Computed values

According to r2SCAN meta-GGA, AlIn₆Sb₇ in R3m (uniaxial strain ∥ [1-100]: +1.5%, transverse dimensions constant) has an energy relative to the unstrained cell of 1.887 meV/atom and a uniaxial stress, positive in tension of 1.173 GPa.
According to GFN1-xTB (tight binding), AlPd₇ in I4/mmm (+1.6% biaxial (001) strain at constant perpendicular cell length) has an energy relative to the unstrained cell of 7.379 meV/atom and a mean in-plane stress, positive in tension of 4.201 GPa.
At the HISS level, YPd5Al4 in P4/mmm (+1.5% uniaxial strain along [100], other dimensions held) (remark: doubtful: differences from other cells or methods may come from unequal k-meshes, smearings or other settings) shows an energy relative to the unstrained cell of 1.813 meV/atom and a uniaxial stress, positive in tension of 2.231 GPa.
At the PET-MAD-S 1.6 (machine-learned potential) level, C₂Ge₃PbSi₁₄ in Pm (+1% (100) biaxial strain) shows an energy relative to the unstrained cell of 2.509 meV/atom and a mean in-plane stress, positive in tension of 1.925 GPa.
At the MACE-MPA-0 (machine-learned potential) level, B20 AlPt in P2₁3 ([110] axis strained uniaxially by +1%) shows an energy relative to the unstrained cell of 0.810 meV/atom and a uniaxial stress, positive in tension of 1.733 GPa.
According to DFT (PBEsol), O₁₆SeSr₂TeV₄ in C2/m (uniaxial strain ∥ [100]: +1.5%, transverse dimensions constant) has an energy relative to the unstrained cell of 0.537 meV/atom and a uniaxial stress, positive in tension of 1.083 GPa.
According to MACE-MPA-0 (machine-learned potential), Ni₂W in Cmcm (+1% (001) biaxial strain) has an energy relative to the unstrained cell of 3.369 meV/atom and a mean in-plane stress, positive in tension of 4.262 GPa.
According to PET-OMat-S (machine-learned potential), ZrTiPd2Si2 in R3m (+1.6% biaxial strain in the (11-20) plane) has an energy relative to the unstrained cell of 6.417 meV/atom and a mean in-plane stress, positive in tension of 3.539 GPa.
According to MACE-MPA-0 (machine-learned potential), a nanosheet of Br₂CoCrS₂ (uniaxially strained by -2% along a shortest lattice vector) has an energy relative to the unstrained cell of 2.814 meV/atom and a uniaxial stress, positive in tension of -1.731 N/m.
At the r2SCAN meta-GGA level, GeIn₂O₆Zn in R3 ([0001] axis strained uniaxially by -1.6%) shows an energy relative to the unstrained cell of 1.807 meV/atom and a uniaxial stress, positive in tension of -2.944 GPa.
According to PET-OMat-S (machine-learned potential), CsHgN₃O₆ in R3 (-1.5% (0001) biaxial strain) has an energy relative to the unstrained cell of 0.735 meV/atom and a mean in-plane stress, positive in tension of -0.512 GPa.
According to MACE-MPA-0 (machine-learned potential), Al₂Ru₃Si in Cmmm (+3% (100) biaxial strain) has an energy relative to the unstrained cell of 28.57 meV/atom and a mean in-plane stress, positive in tension of 10.63 GPa.
According to PET-OMat-S (machine-learned potential), ordered BaSn₀.₇₅Ge₂.₂₅ in Cm ([001] axis strained uniaxially by +1.6%) has an energy relative to the unstrained cell of 1.136 meV/atom and a uniaxial stress, positive in tension of 0.829 GPa.
According to r2SCAN meta-GGA, monoclinic gallium(III) selenide (uniaxial strain ∥ [010]: +1%, transverse dimensions constant) has an energy relative to the unstrained cell of 0.355 meV/atom and a uniaxial stress, positive in tension of 0.582 GPa.
According to EAM (force field), Cu₃Ti₂ in P4/nmm (+2.4% (001) biaxial strain) has an energy relative to the unstrained cell of 3.437 meV/atom and a mean in-plane stress, positive in tension of 1.680 GPa.
At the PET-OMAD-S (machine-learned potential) level, TlZr₅ in Cmmm (+1.6% (010) biaxial strain) shows an energy relative to the unstrained cell of 3.473 meV/atom and a mean in-plane stress, positive in tension of 1.510 GPa.
According to HSE06 hybrid DFT, Cu₂Si₂Zn in C2/m (+1% (001) biaxial strain) (remark: doubtful) has an energy relative to the unstrained cell of 1.554 meV/atom.
According to Stillinger-Weber (force field), Cd5S4Se in R3m (-1% biaxial strain in the (0001) plane) has an energy relative to the unstrained cell of 2.078 meV/atom and a mean in-plane stress, positive in tension of -1.351 GPa.
At the r2SCAN meta-GGA level, Ba₂Bi₂O₇ in C2/m (-1.2% (010) biaxial strain) shows an energy relative to the unstrained cell of 1.281 meV/atom and a mean in-plane stress, positive in tension of -0.605 GPa.
According to r2SCAN meta-GGA, Bi₂CN₂O₂ in P-3m1 (+1.2% (10-10) biaxial strain) has an energy relative to the unstrained cell of 1.897 meV/atom and a mean in-plane stress, positive in tension of 1.777 GPa.
At the MACE-MPA-0 (machine-learned potential) level, NiZn₄Zr₅ in P4/mmm (+1.6% biaxial (001) strain at constant perpendicular cell length) shows an energy relative to the unstrained cell of 6.541 meV/atom and a mean in-plane stress, positive in tension of 3.497 GPa.
At the WC level, ordered In₀.₂₅Al₀.₇₅P in Amm2 (-1% (100) biaxial strain) shows an energy relative to the unstrained cell of 2.150 meV/atom and a mean in-plane stress, positive in tension of -1.584 GPa.
At the r2SCAN meta-GGA level, Ba2HfTaO6 in P4/mmm (+2% biaxial strain in the (110) plane, other dimensions held) (remark: doubtful) shows an energy relative to the unstrained cell of 14.01 meV/atom.
According to PET-OMat-S (machine-learned potential), CdPb₃SeTe₃ in Cm (+1% (001) biaxial strain) has an energy relative to the unstrained cell of 1.500 meV/atom and a mean in-plane stress, positive in tension of 0.694 GPa.